Calculated properties

r2SCAN+D3(BJ) predicts that Se3 Te3 Ti1 Zr2 (Cm, monoclinic) has a density of states within about 0.4 eV of the Fermi level of 0.255 states/eV per atom.
r2SCAN+SOC predicts that Ga_Ge (site 1 of 3) in magnesium lanthanum iridium germanide (MgLa2Ir3Ge4) (C222, orthorhombic) (site fraction 1/12) (remark: doubtful: it includes the strain energy of another functional's geometry) has a substitution energy of 0.1 eV.
TASK gives Cd substituting for In in Hf3Fe2In3 (P31m) (1 in 9) a density of states within about 0.4 eV of the Fermi level of 0.671 states/eV per atom.
r2SCAN+SOC gives a (1 0 0) slab of Pt-Ag compound Pt6Ag5 (C2/m, monoclinic) (t_film = 7.4 Å) a work function of 5.3 eV.
r2SCAN meta-GGA predicts that a (1 0 0) slab of Sr-La-Sn compound SrLa2Sn2 (P4/mbm, tetragonal) (t_film = 9.0 Å) has a work function of 2.6 eV.
HSE06 hybrid DFT gives Cd_Ag in Ti-Mo-Ir-Ag compound TiMo5IrAg (Pmm2, orthorhombic) (site fraction 1/4) a density of states within about 0.4 eV of the Fermi level of 0.704 states/eV per atom.
HSE06 hybrid DFT gives a (001) thin film of Co-Pt compound CoPt (≈7 Å thick, Pt → Rh substitution at the outermost Pt sites) (remark: doubtful) a net magnetic moment of 1.6 μB/atom.
HSE06 hybrid DFT gives yttrium iridium germanide (Y4Ir7Ge6) (Im-3m, cubic) a density of states within about 0.4 eV of the Fermi level of 0.284 states/eV per atom.